Calculated properties

| crystal | system | functional | remark | result |
|---|---|---|---|---|
| twin boundary parallel to (001) in β-phase Ga2O3 | - | r²SCAN | not checked against measurements; the cut leaves faces that lie above the crystal's plain ones | work of separation into two free surfaces 2.67 J/m² |
| CsCl-type RuAl(110) / 7.9 O atoms nm⁻² / CsCl-type RuAl(110) | from bottom to top, no twist between close-packed directions | r²SCAN | this method missed its lab check; an idealized interface; the parted faces rebuild | lowest work of separation over all cuts 3.33 J/m² |
| [1-100]-tilt (11-25) symmetric grain boundary in hexagonal close-packed hafnium | - | r²SCAN | not checked against measurements; a lower structure may exist; may depend on the cell's size | work of separation into two free surfaces 3.52 J/m² |
| Σ3 (112)[1-10] symmetric tilt grain boundary in L12 Al3Sc | - | r²SCAN | not checked against measurements; the cut leaves faces that lie above the crystal's plain ones | work of separation into two free surfaces 2.40 J/m² |
| fcc Rh Σ25(710)[001] STGB | - | GGA-PBEsol | not checked against measurements | work of separation into two free surfaces 4.25 J/m² |
| Σ15 (5-12)[11-2] symmetric tilt grain boundary in CsCl-type NiAl | - | RPBE | not checked against measurements | work of separation into two free surfaces 2.76 J/m² |
| contact between (111)-oriented fcc Cu and (0001)-oriented hcp Ru with an interlayer of 6.8 C atoms per nm² | written bottom/top, 13:12 surface unit cells matched, mismatch strain up to 1.4%, each crystal twisted by 16° from the previous one (close-packed rows) | RPBE | the same calculation in r2SCAN missed its lab check; an idealized interface | lowest work of separation over all cuts 2.04 J/m² |
| Σ11 (7 7 10)/(1 1 14)[1-10] asymmetric tilt grain boundary in bcc Ta | - | GGA-PBEsol | not checked against measurements; a lower structure may exist; may depend on the cell's size | work of separation into two free surfaces 4.58 J/m² |
| O-decorated interface (27.8 O/nm²) between the Al and Al2 terminations of θ-CuAl2(110) | from bottom to top, no twist between close-packed directions | r²SCAN | this method missed its lab check; an idealized interface; the parted faces rebuild; it has moments that may be an artifact; a lower structure may exist | lowest work of separation over all cuts 1.92 J/m² |
| Σ5 (430)/(100)[001] asymmetric tilt grain boundary in fluorite NiSi2 | - | RPBE | not checked against measurements | work of separation into two free surfaces 1.44 J/m² |
| Σ65 (740)[001] symmetric tilt grain boundary in fcc Cu | - | r²SCAN | not checked against measurements | work of separation into two free surfaces 2.89 J/m² |
| [1-100]-tilt (22-43) symmetric grain boundary in hexagonal close-packed ruthenium | - | GGA-PBEsol | not checked against measurements; the work of separation may be too high; may not be converged | work of separation into two free surfaces 5.28 J/m² |